Simulation summary

When the enol tautomer of acetylacetone adsorbed on bare Ir(111) (molecular adsorption, coverage 0.98 nm⁻²) is calculated with rev-vdW-DF2, the shortest O_ads–Ir_surf bond distance is 2.05 Å.